crystal, case, theory, remark, initial-state O 1s core-level binding energy shift relative to the O average in the defect-free film [eV], initial-state oxygen 1s core-electron binding energy minus that of the same atom without the defect [eV]
amorphous ternary oxide containing gallium and zinc in a mole ratio of 1 to 2, "O atom (bonded to 1 Ga and 2 Zn; 3.00 Å from the defect) at an O vacancy holding one H (charge +1; as H on metal; the missing O was bonded to 1 Ga and 2 Zn; nearest metals Ga at 1.7 Å, Zn at 2.0 Å, Zn at 2.1 Å, Ga at 3.0 Å and Zn at 3.4 Å)", r²SCAN, "not checked against measurements; a learned potential made the glass; without the cell's charged background, about 0.2 eV higher per unit of positive charge; with the core hole its sign may differ", 0.35, 0.14
amorphous 1:3:6 indium-gallium-zinc oxide, "O atom (bonded to 2 Ga and 1 Zn; 2.85 Å from the defect) at an O vacancy (charge +2; the missing O was bonded to 1 Ga and 2 Zn; nearest metals Zn at 2.3 Å, Zn at 2.4 Å, Zn at 2.9 Å, Ga at 3.0 Å and Ga at 3.1 Å)", r²SCAN, "not checked against measurements; a learned potential made the glass; includes a lasting rearrangement of the glass; without the cell's charged background, about 0.2 eV higher per unit of positive charge; with the core hole its sign may differ", 0.12, 0.24
amorphous ternary oxide containing indium and gallium in a mole ratio of 1 to 5, "O atom (bonded to 1 In and 2 Ga; 3.89 Å from the defect) at interstitial H (charge -1; as a hydroxyl; nearest metals Ga at 2.6 Å, Ga at 2.7 Å, Ga at 2.8 Å, Ga at 2.9 Å and Ga at 3.0 Å)", r²SCAN, "not checked against measurements; a learned potential made the glass; metals trap two of the electrons, and in HSE06 such forms are almost never as stable as charge +1; includes a lasting rearrangement of the glass; without the cell's charged background, about 0.2 eV higher per unit of positive charge; with the core hole its sign may differ", 0.37, 0.17
amorphous ternary oxide containing gallium and zinc in a mole ratio of 1 to 1, "O atom (bonded to 2 Ga and 1 Zn; 2.51 Å from the defect) at an O vacancy holding one H (charge +1; as H on metal; the missing O was bonded to 1 Ga and 2 Zn; nearest metals Zn at 1.6 Å, Zn at 1.9 Å, Ga at 2.8 Å, Ga at 3.2 Å and Ga at 3.4 Å)", r²SCAN, "not checked against measurements; a learned potential made the glass; includes a lasting rearrangement of the glass; without the cell's charged background, about 0.2 eV higher per unit of positive charge; with the core hole its sign may differ", -0.45, -0.10
amorphous In-Ga-Zn oxide (In:Ga:Zn = 1:1:2), "O atom (bonded to 3 In and 1 Zn; 2.97 Å from the defect) at an O vacancy with one H 4.3 Å away (charge -1; as H on metal; the missing O was bonded to 2 In and 2 Zn; the metals nearest to the vacant site are In at 1.7 Å, Zn at 1.9 Å, Zn at 2.0 Å, Zn at 2.6 Å and Zn at 3.3 Å)", r²SCAN, "not checked against measurements; a learned potential made the glass; it may ionize in a larger cell; metals trap two of the electrons, and in HSE06 such forms are almost never as stable as charge +1; includes a lasting rearrangement of the glass; without the cell's charged background, about 0.2 eV higher per unit of positive charge; with the core hole its sign may differ", 0.08, -0.17
amorphous 2:1:3 indium-gallium-zinc oxide, "O atom (neighbours Ga at 1.84 Å (which has 5 O), Zn at 1.88 Å (4 O), Zn at 1.94 Å (4 O); 2.76 Å from the defect) at an O vacancy holding one H (charge +1; as H on metal; the missing O was bonded to 1 In, 1 Ga and 1 Zn; nearest metals Zn at 1.9 Å, In at 2.2 Å, In at 3.0 Å, Zn at 3.1 Å and Zn at 3.1 Å)", r²SCAN, "not checked against measurements; a learned potential made the glass; includes a lasting rearrangement of the glass; without the cell's charged background, about 0.2 eV higher per unit of positive charge; with the core hole its sign may differ", -0.89, -0.94
amorphous ternary oxide containing indium and zinc in a mole ratio of 1 to 2, "O atom (bonded to 1 In and 3 Zn; 3.62 Å from the defect) at an O vacancy holding one H (charge -1; as H on metal; the missing O was bonded to 4 Zn; nearest metals Zn at 1.6 Å, Zn at 1.6 Å, Zn at 1.8 Å, Zn at 2.1 Å and Zn at 3.3 Å)", r²SCAN, "not checked against measurements; a learned potential made the glass; it may ionize in a larger cell; metals trap two of the electrons, and in HSE06 such forms are almost never as stable as charge +1; without the cell's charged background, about 0.2 eV higher per unit of positive charge; with the core hole its sign may differ", -0.20, -0.09
amorphous 3:1:1 indium-gallium-zinc oxide, "O atom (bonded to 3 In; 3.35 Å from the defect) at an O vacancy holding two H (charge +2; as one H on metal and a hydroxyl; the missing O was bonded to 3 In and 1 Zn; nearest metals In at 2.1 Å, In at 2.2 Å, Zn at 2.7 Å, In at 2.7 Å and Zn at 2.9 Å)", r²SCAN, "not checked against measurements; a learned potential made the glass; without the cell's charged background, about 0.2 eV higher per unit of positive charge; with the core hole its sign may differ", -0.05, 0.14